DFT results

Calculations on Ba3GaO5 [I4/mcm] with DFT (r2SCAN) yield a barium 5d density of states at the Fermi energy per eV per barium atom of 0.064, a gallium 4s density of states at the Fermi energy per eV per gallium atom of 0.001, a gallium 4p density of states at the Fermi energy per eV per gallium atom of 0.002 and an oxygen 2p density of states at the Fermi energy per eV per oxygen atom of 0.96. With r²SCAN + SOC, we obtain for FrMgP [No. 129] a valence-band spin splitting Δ$_v$ of 0.00 meV, a VB spin-splitting coefficient α of 0.00 eV Å, a SOC-induced conduction-band spin splitting of 0.00 meV and a spin-splitting parameter α of the conduction band of 0.00 eV Å. Calculations on AuBaS$_6$ [No. 2] with r²SCAN+rVV10 yield a mean atomic volume of 24.3 Å³/atom. Calculations on GaO$_2$Rb [No. 122] with r²SCAN shifted to the HSE06 gap yield a n(E ⊥ c) at 589 nm of 1.74 and a n$_c$(589 nm) of 1.72.